Computed values

formula & space group & functional & N(E$_{F}$) with SOC [per eV per atom] \\
\hline
CaZnSb2 & Pnma & r²SCAN+rVV10 & 0.07 \\
TaNb$_{2}$Se$_{4}$ & C2/m & r2SCAN meta-GGA & 0.33 \\
Ca8Sb5Te & I-4 & r²SCAN+rVV10 & 0.39 \\
ordered Ta$_{0.5}$Nb$_{0.5}$Mo & P4/mmm & r2SCAN meta-GGA & 0.55 \\
Mn6Sn2CN & P4/mmm & r2SCAN meta-GGA & 0.34 \\
TlCuUTe$_{4}$ & P2$_{1}$/m & r²SCAN+rVV10 & 0.21 \\
Sr$_{2}$RuTaO$_{6}$ & Fm$\bar{3}$m & r2SCAN meta-GGA & 0.31 \\
BaPuAu2Sn2 & P-3m1 & r2SCAN meta-GGA & 0.49 \\
LiBa$_{4}$Tl$_{3}$ & R$\bar{3}$m & r2SCAN meta-GGA & 0.76 \\
BaMg2Sn2 & I4/mmm & r2SCAN meta-GGA & 0.21 \\
ordered LaTe$_{0.8}$S$_{0.2}$ & I4/mmm & r²SCAN+rVV10 & 0.59 \\
ordered VTe$_{0.5}$Se$_{1.5}$ & Pm & r²SCAN+rVV10 & 0.41 \\